First-principles data

formula & case & theory & Cu–I Wiberg BO & Cu–O_w Wiberg bond index (min) & largest Cu–water Wiberg bond order \\
\hline
neutral complex [CuI2(H2O)3] in water & square pyramid, multiplicity 2 & ωB97M-V/SMD//B3LYP-D4 with no outer waters & 0.46 & 0.06 & 0.12 \\